First-principles data

TlNO₂(101̄0) slab (space group P3₁21, No. 152), film thickness 15.9 Å | DFT (r2SCAN) | calculated band gap: 1.86 eV
Sc₃As₂Se (space group C2/m, No. 12), point defect Ge_As, 1 of 10 replaced | hybrid DFT (HSE06) | mean density of states in a window of roughly ±0.4 eV centred on EF: 0.225 states/eV per atom